First-principles data

formula; symmetry; case; method; remark; result
single Ru atom adsorbed on Ti(0001) at a biaxial strain of −1.5%; -; -; RPBE; not checked against measurements; lowest hopping diffusion barrier 0.267 eV
decomposition of chemisorbed or physisorbed Al(CH3)BrCl to surface-bound Al(CH3)Br and Cl on Al/Sc-terminated Al3Sc(111); -; -; rev-vdW-DF2; this method missed its lab check; "activation energy from the adsorbed reactant 0.15 eV; transition-state energy referenced to the vapor-phase reactant -1.71 eV"
NH2/NH-terminated amorphous Si3N4 (4.3 NH2/nm², 4.3 NH/nm²); -; reaction N-H* + PCl3 → N-PCl2* + HCl, 1.16 nm² slab cell, gas phase at 10 Pa; transition-state theory on rev-vdW-DF2//r²SCAN+rVV10; "this method missed its lab check on sticking probabilities; its edge-sharing tetrahedra may be unusually reactive; one patch of a glass that a learned potential made; the adsorbed molecule has a nearly broken bond; the slab has a lower form"; "activation energy of the reaction from the adsorbed state, from the local Arrhenius slope at 250 °C 0.28 eV; lg(k/s⁻¹) for the reaction starting from the adsorbed state, 250 °C 9.7"
Cl atom transfer from adsorbed SiClF3 to the Si-terminated (112) surface of tetragonal WSi2, leaving SiF3*; -; -; r²SCAN+rVV10//rev-vdW-DF2; the same calculation in rev-vdW-DF2 missed its lab check; "activation energy from the adsorbed reactant 0.59 eV; transition-state energy referenced to the vapor-phase reactant 0.28 eV"
the reaction CH2CHCH(CH2)O* + O* → CH2CH(O)CHCH* + OH* on Mo(110); -; -; r²SCAN+rVV10//rev-vdW-DF2; not checked against measurements; ΔE_rxn (species adsorbed separately) 0.50 eV
polar orthorhombic (Pca21) ZrO2 with Be on 6.25% of the cation sites and compensating vacancies on 3.12% of the O sites; -; mechanically free, single Zr30Be2O62 SQS, monodomain, long axis as 1, polarization as 3, sign of P taken from the fluorite reference; HSE06; not checked against measurements; "elastic tensor component C11 316 GPa; elastic tensor component C22 357 GPa; elastic tensor component C33 359 GPa; elastic tensor component C23 118 GPa; elastic tensor component C13 91 GPa; elastic tensor component C12 119 GPa"
O2 molecule at an interstitial site in amorphous InGaZnO with an In:Ga:Zn ratio of 2:3:1; -; site: beside a void, species at charge 0: triplet O2, metal bonds: In at 2.53 Å for one O and none for the other, Fermi level: CBM, reference: O2 gas; r2SCAN; "a learned potential made the glass; not checked against measurements, and a related check on crystals missed; without dispersion; one site in one model"; "ΔE_f (charge 0) 0.59 eV; ΔE_f (charge -1) -0.08 eV; ΔE_f (charge -2) -0.58 eV"
crystalline MgF2; P42/mnm; etch reaction MgF2(s) + H2(g) → MgHF(g) + HF(g); r²SCAN+rVV10; -; overall reaction energy per removed atom 6.04 eV
the gas-phase dissociative electron attachment e⁻ + SiF3(dmae) → SiF2(dmae)⁻ (rearranged) + F; -; dmae: 2-dimethylaminoethoxo; PBE0-D3(BJ)//ωB97X-D3(BJ); not checked against measurements; 0 K thermochemical threshold energy 5.03 eV
the gas-phase reaction NiCl2(cod) → NiCl(cod) + Cl; -; cod: 1,5-cyclooctadiene; ωB97M(2)//PBE0-D3(BJ); "far from the other functionals; a ground state's spin is unsure"; enthalpy of bond dissociation at 298 K 197.9 kJ/mol
gaseous ZnEt2(NMe3); -; name: diethyl(trimethylamine)zinc; binary-encounter-Bethe (BEB) theory on Hartree-Fock orbitals with an ωB97M-V threshold; not checked against measurements; "total electron-impact ionization cross section at 50 eV 23.2 Å²; total electron-impact ionization cross section at 70 eV 24.7 Å²; total electron-impact ionization cross section at 100 eV 24.3 Å²; total electron-impact ionization cross section at 200 eV 19.6 Å²; total electron-impact ionization cross section at 500 eV 11.8 Å²; total electron-impact ionization cross section at 1000 eV 7.28 Å²"
amorphous phase of In-Ga-Zn-O with 2:1:1 cation stoichiometry; -; "O atom (bonded to 1 In and 3 Zn; 3.09 Å from the defect) at an O vacancy holding one H (charge +1; as H on metal; the missing O was bonded to 3 In and 1 Zn; nearest metals Zn at 1.9 Å, In at 2.2 Å, In at 2.4 Å, In at 2.6 Å and In at 3.5 Å)"; HSE06 on r²SCAN geometries; "such values missed their lab check; a learned potential made the glass"; ¹⁷O quadrupole coupling C_Q (eQV_zz/h) -3.45 MHz